Computed values

CSi2Sn (#8) by rev-vdW-DF2 → V/N 17.8 Å³/atom